LDA predicts that AuPt (No. 187) has a density of states N(E) averaged over approximately EF ± 0.2 eV of 0.493 states/eV per atom and a mean carrier speed at the Fermi energy of 7.352 10⁵ m/s.